DFT results

## TlBaPS4 (space group P21/m)
r²SCAN+rVV10 results
hole mass along the b-axis: 0.44 mₑ
valence-band hole effective mass at an angle of 3° to a: 3.8 mₑ
hole effective mass mh* at 3° from the (001) normal: 12 mₑ